Calculated properties

Formula	Case	Functional	Remark	Result
interstitial H in the near-interface region of the Al2SiO5/GaN(0001) system	1.8 Å into the amorphous Al2SiO5 from interface 1, the Ga face, (0001), of GaN against Al2SiO5, bonded to 1 O at charge +1, bonded to 1 Si at charge -1	TASK	one site in one model; one charge is only metastable; the H stays a proton, with its electrons on the stack's own atoms; its depth differs with its charge; the same calculation in HSE06 missed its lab check	transition level above valence band of GaN (+1/0) 4.33 eV
Ga vacancy near the interface of SiO2 on polar GaN	6.0 Å into the GaN from interface 1, the Ga face, (0001), of GaN against SiO2, at a site bonded to 4 N	TASK	one site in one model; a metastable level in HSE06; the defect moves or rebonds away from this site; not converged with the cell's size; an unsure charge correction; the same calculation in HSE06 missed its lab check	transition level above valence band of GaN (+3/+2) 0.79 eV